Simulation summary

aqueous acid–base equilibrium [Ru(OH)3(H2O)3] ⇌ H⁺ + [Ru(OH)4(H2O)2]⁻
functional: ωB97M-V/SMD//B3LYP-D4 with no outer waters and a literature proton hydration energy
remark: this method missed its lab check; the method's mean absolute error on like measurements is 4.1 log units
−log Ka at 25 °C: 10.3
standard reaction free energy ΔG° at 25 °C: 59.0 kJ/mol

loss of H⁺ and H2O from the neutral complex [YF3(H2O)4] to form [YF3(OH)(H2O)2]⁻ in water
functional: ωB97M-V/C-PCM//B3LYP-D4 with no outer waters and a literature proton hydration energy
remark: the same calculation in ωB97M-V/SMD missed its lab check
−log Ka at 25 °C: 9.7

ionic dissociation of C7H5NO4 in liquid H2O yielding C7H4NO4⁻ + H⁺, ligand, in any protonation state: dipicolinate
functional: ωB97M-V/SMD//B3LYP-D4 with 12 explicit outer waters
remark: the method's mean absolute error on like measurements is 1.1 log units
−log Ka at 25 °C: 0.6
standard reaction free energy ΔG° at 25 °C: 3.3 kJ/mol

dissociation of [FeF(H2O)5]⁺ into [FeF(OH)(H2O)4] and H⁺ in aqueous solution
functional: ωB97M-V/SMD//B3LYP-D4 with no outer waters and a literature proton hydration energy
remark: this method missed its lab check; the method's mean absolute error on like measurements is 4.1 log units
−log Ka at 25 °C: 9.4
standard reaction free energy ΔG° at 25 °C: 53.9 kJ/mol

reaction [MoO3F(H2O)]⁻(aq) ⇌ [MoO3F(OH)]²⁻(aq) + H⁺(aq)
functional: r2SCAN-D4/SMD//B3LYP-D4 with no outer waters and a literature proton hydration energy
remark: the same calculation in ωB97M-V/SMD missed its lab check; the method's mean absolute error on like measurements is 4.0 log units
−log Ka at 25 °C: 11.2

aqueous equilibrium C6H5O7³⁻ ⇌ C6H4O7⁴⁻ + H⁺, ligand, in any protonation state: citrate
functional: r2SCAN-D4/SMD//B3LYP-D4 with 12 explicit outer waters
remark: the method's mean absolute error on like measurements is 2.0 log units
−log Ka at 25 °C: 16.6

acid dissociation [VO2(C2H4O2)(H2O)3]⁺(aq) ⇌ [VO(C2H3O2)(OH)2(H2O)](aq) + H2O + H⁺(aq), ligand, in any protonation state: acetate
functional: ωB97M-V/SMD//B3LYP-D4 with 12 explicit outer waters plus a DLPNO-CCSD(T) correction found without them
remark: the same calculation in ωB97M-V/SMD missed its lab check; the method's mean absolute error on like measurements is 1.9 log units
−log Ka at 25 °C: 7.8

aqueous acid–base equilibrium [ZrCl(OH)3(H2O)2] ⇌ H⁺ + [ZrCl(OH)4(H2O)]⁻
functional: ωB97M-V/SMD//B3LYP-D4 with 12 explicit outer waters
remark: this method missed its lab check; the method's mean absolute error on like measurements is 1.6 log units; a species may have a lower form
−log Ka at 25 °C: 6.1
standard reaction free energy ΔG° at 25 °C: 34.8 kJ/mol

dissociation of [Cd(NO3)(H2O)5]⁺ into [Cd(NO3)(OH)(H2O)4] and H⁺ in aqueous solution, ligand, in any protonation state: nitrate
functional: ωB97M-V/SMD//B3LYP-D4 with 12 explicit outer waters
remark: this method missed its lab check; the method's mean absolute error on like measurements is 1.6 log units; a species may have a lower form
−log Ka at 25 °C: 10.5
standard reaction free energy ΔG° at 25 °C: 59.8 kJ/mol

the aqueous equilibrium [CeF(H2O)7]²⁺ ⇌ [CeF(OH)(H2O)5]⁺ + H2O + H⁺
functional: PBE0-D3(BJ)/SMD//B3LYP-D4 with no outer waters and a literature proton hydration energy
remark: the same calculation in ωB97M-V/SMD missed its lab check; the method's mean absolute error on like measurements is 4.1 log units
−log Ka at 25 °C: 12.3

ionization of [Zn(NH3)(H2O)5]²⁺ in water to H⁺ and the conjugate base [Zn(NH3)(OH)(H2O)4]⁺
functional: PBE0-D3(BJ)/SMD//B3LYP-D4 with 12 explicit outer waters
remark: the same calculation in ωB97M-V/SMD missed its lab check; the method's mean absolute error on like measurements is 2.2 log units
−log Ka at 25 °C: 7.1

the aqueous equilibrium [MoO(H2O)5]²⁺ ⇌ [Mo(OH)3(H2O)3]⁺ + H⁺
functional: LC-ωPBE-D3(BJ)/SMD//B3LYP-D4 with no outer waters and a literature proton hydration energy
remark: the same calculation in ωB97M-V/SMD missed its lab check; the method's mean absolute error on like measurements is 4.1 log units
−log Ka at 25 °C: 0.2

acid dissociation [CdCl(H2O)5]⁺(aq) ⇌ [CdCl(OH)(H2O)3](aq) + H2O + H⁺(aq)
functional: ωB97M-V/SMD//B3LYP-D4 with no outer waters and a literature proton hydration energy
remark: this method missed its lab check; the method's mean absolute error on like measurements is 4.1 log units
−log Ka at 25 °C: 9.2
standard reaction free energy ΔG° at 25 °C: 52.6 kJ/mol

reaction [Ir(NH3)(H2O)5]³⁺ ⇌ [Ir(NH3)(OH)(H2O)4]²⁺ + H⁺ in aqueous solution
functional: DLPNO-CCSD(T)/CBS//B3LYP-D4 plus ωB97M-V/SMD solvation with no outer waters and a literature proton hydration energy
remark: the same calculation in ωB97M-V/SMD missed its lab check; the method's mean absolute error on like measurements is 4.4 log units
−log Ka at 25 °C: -2.3

dissociation of [Zn(C2H7O7P2)(H2O)4]⁺ into [Zn(C2H6O7P2)(H2O)4] and H⁺ in aqueous solution, ligand, in any protonation state: 1-hydroxyethane-1,1-diphosphonate
functional: ωB97M-V/C-PCM//B3LYP-D4 with no outer waters and a literature proton hydration energy
remark: the same calculation in ωB97M-V/SMD missed its lab check
−log Ka at 25 °C: -1.9

reaction [Si(H2SiO4)(OH)3]⁻(aq) ⇌ [SiO(H2SiO4)(OH)2]²⁻(aq) + H⁺(aq), ligand, in any protonation state: silicate
functional: DLPNO-CCSD(T)/CBS//B3LYP-D4 plus ωB97M-V/SMD solvation with no outer waters and a literature proton hydration energy
remark: the same calculation in ωB97M-V/SMD missed its lab check; the method's mean absolute error on like measurements is 4.4 log units
−log Ka at 25 °C: 17.3

H⁺ dissociation from C10H9N2⁺ (the conjugate acid of C10H8N2) in aqueous medium, ligand, in any protonation state: 2,2′-bipyridine
functional: ωB97M-V/SMD//B3LYP-D4 with 12 explicit outer waters
remark: the method's mean absolute error on like measurements is 1.1 log units; a structure keeps a stray imaginary mode
−log Ka at 25 °C: 4.4
standard reaction free energy ΔG° at 25 °C: 25.4 kJ/mol

ionic dissociation of C3H7NO2S in liquid H2O yielding C3H6NO2S⁻ + H⁺, ligand, in any protonation state: L-cysteinate
functional: LC-ωPBE-D3(BJ)/SMD//B3LYP-D4 with no outer waters and a literature proton hydration energy
remark: the same calculation in ωB97M-V/SMD missed its lab check; the method's mean absolute error on like measurements is 3.8 log units
−log Ka at 25 °C: 12.0

reaction [TaOCl(OH)3(H2O)]⁻(aq) ⇌ [TaOCl(OH)4]²⁻(aq) + H⁺(aq)
functional: ωB97M-V/SMD//B3LYP-D4 with 12 explicit outer waters plus a DLPNO-CCSD(T) correction found without them
remark: the same calculation in ωB97M-V/SMD missed its lab check; the method's mean absolute error on like measurements is 1.9 log units
−log Ka at 25 °C: 7.0

aqueous acid–base equilibrium [Zn(C6H6O7)(H2O)3] ⇌ H⁺ + [Zn(C6H5O7)(H2O)3]⁻, ligand, in any protonation state: citrate
functional: PBE0-D3(BJ)/SMD//B3LYP-D4 with no outer waters and a literature proton hydration energy
remark: the same calculation in ωB97M-V/SMD missed its lab check; the method's mean absolute error on like measurements is 4.1 log units
−log Ka at 25 °C: 3.6

aqueous equilibrium [Cu(OH)3(H2O)2]⁻ ⇌ [Cu(OH)4]²⁻ + H2O + H⁺
functional: ωB97M-V/SMD//B3LYP-D4 with 12 explicit outer waters
remark: this method missed its lab check; the method's mean absolute error on like measurements is 1.6 log units
−log Ka at 25 °C: 12.3
standard reaction free energy ΔG° at 25 °C: 70.3 kJ/mol

acid dissociation [Ag(C3H4N2)(H2O)2]⁺(aq) ⇌ [Ag(C3H4N2)(OH)](aq) + H2O + H⁺(aq), ligand, in any protonation state: imidazole
functional: LC-ωPBE-D3(BJ)/SMD//B3LYP-D4 with no outer waters and a literature proton hydration energy
remark: the same calculation in ωB97M-V/SMD missed its lab check; the method's mean absolute error on like measurements is 4.1 log units
−log Ka at 25 °C: 10.4

loss of H⁺ and H2O from the neutral complex [MoO2(H3SiO4)2(H2O)2] to form [MoO2(H3SiO4)2(OH)]⁻ in water, ligand, in any protonation state: silicate
functional: ωB97M-V/C-PCM//B3LYP-D4 with no outer waters and a literature proton hydration energy
remark: the same calculation in ωB97M-V/SMD missed its lab check
−log Ka at 25 °C: 4.0

ionic dissociation of C5H8O2 in liquid H2O yielding C5H7O2⁻ + H⁺, ligand, in any protonation state: acetylacetonate
functional: PBE0-D3(BJ)/SMD//B3LYP-D4 with no outer waters and a literature proton hydration energy
remark: the same calculation in ωB97M-V/SMD missed its lab check; the method's mean absolute error on like measurements is 3.8 log units
−log Ka at 25 °C: 13.2

the aqueous equilibrium [Zn(C2H3N3)(H2O)5]²⁺ ⇌ [Zn(C2H2N3)(H2O)5]⁺ + H⁺, ligand, in any protonation state: 1,2,4-triazole
functional: ωB97M-V/SMD//B3LYP-D4 with no outer waters and a literature proton hydration energy
remark: this method missed its lab check; the method's mean absolute error on like measurements is 4.1 log units
−log Ka at 25 °C: 6.1
standard reaction free energy ΔG° at 25 °C: 34.8 kJ/mol

the aqueous equilibrium [NbO(OH)3(H2O)2] ⇌ [NbO(OH)4(H2O)]⁻ + H⁺
functional: PBE0-D3(BJ)/SMD//B3LYP-D4 with no outer waters and a literature proton hydration energy
remark: the same calculation in ωB97M-V/SMD missed its lab check; the method's mean absolute error on like measurements is 4.1 log units
−log Ka at 25 °C: 8.7

ionization of [HfF(OH)(H2O)5]²⁺ in water to H⁺ and the conjugate base [HfF(OH)2(H2O)4]⁺
functional: PBE0-D3(BJ)/SMD//B3LYP-D4 with no outer waters and a literature proton hydration energy
remark: the same calculation in ωB97M-V/SMD missed its lab check; the method's mean absolute error on like measurements is 4.1 log units
−log Ka at 25 °C: 1.0

ionic dissociation of CH4S in liquid H2O yielding CH3S⁻ + H⁺, ligand, in any protonation state: methanethiolate
functional: r2SCAN-D4/SMD//B3LYP-D4 with 12 explicit outer waters
remark: the method's mean absolute error on like measurements is 2.0 log units; a structure keeps a stray imaginary mode
−log Ka at 25 °C: 7.6

dissociation of [CoF2(H2O)4]⁺ into [CoF2(OH)(H2O)3] and H⁺ in aqueous solution
functional: ωB97M-V/SMD//B3LYP-D4 with 12 explicit outer waters plus a DLPNO-CCSD(T) correction found without them
remark: the same calculation in ωB97M-V/SMD missed its lab check; the method's mean absolute error on like measurements is 1.9 log units
−log Ka at 25 °C: 2.0

aqueous equilibrium [Cd(OH)3(H2O)2]⁻ ⇌ [Cd(OH)4]²⁻ + H2O + H⁺
functional: PBE0-D3(BJ)/SMD//B3LYP-D4 with 12 explicit outer waters
remark: the same calculation in ωB97M-V/SMD missed its lab check; the method's mean absolute error on like measurements is 2.2 log units
−log Ka at 25 °C: 12.5

aqueous acid–base equilibrium [Sc(OH)3(H2O)3] ⇌ H⁺ + [Sc(OH)4(H2O)2]⁻
functional: ωB97M-V/SMD//B3LYP-D4 with 12 explicit outer waters plus a DLPNO-CCSD(T) correction found without them
remark: the same calculation in ωB97M-V/SMD missed its lab check; the method's mean absolute error on like measurements is 1.9 log units
−log Ka at 25 °C: 10.9

ionic dissociation of CH2N4 in liquid H2O yielding CHN4⁻ + H⁺, ligand, in any protonation state: tetrazolate
functional: ωB97M-V/SMD//B3LYP-D4 with 12 explicit outer waters
remark: the method's mean absolute error on like measurements is 1.1 log units
−log Ka at 25 °C: 4.5
standard reaction free energy ΔG° at 25 °C: 25.9 kJ/mol